Computed values

## La2CuSn (P21/m)
DFT (r2SCAN) results
magnetization M: 0.24 μ_B/atom

## LiNiGeO4 (Imma)
r2SCAN+U results
magnetization M: 0.14 μ_B/atom

## GdBiCuO4 (I4mm)
r2SCAN+U+rVV10 results
magnetization M: 0.00 μ_B/atom

## Ti6TaSn (Amm2)
DFT (r2SCAN) results
magnetization M: 0.00 μ_B/atom

## ZrTiCuAu (P4mm)
DFT (r2SCAN) results
magnetization M: 0.00 μ_B/atom

## Ag2PtF8 (C2/m)
DFT (r2SCAN) results
magnetization M: 0.00 μ_B/atom

## Fe(BC4N4)2·2H2O (I-42d)
r2SCAN+rVV10 results
magnetization M: 0.16 μ_B/atom

## NbVS4 (Pm)
r2SCAN+rVV10 results
magnetization M: 0.00 μ_B/atom